formula	space group	case	theory	dNN(Li), bulk, q = +1 [angstrom]	Löwdin charge of Li in the bulk, charge state +1 [e]
gallium phosphide	F4̄3m, #216	interstitial Li at the core of the 30° Shockley partial dislocation with P core atoms, Burgers vector 1/6⟨112⟩, line along ⟨110⟩, glide plane (111), core structure: glide set, with its core atoms paired along the line, one defect per 15.4 Å of line	r2SCAN meta-GGA	2.39	0.77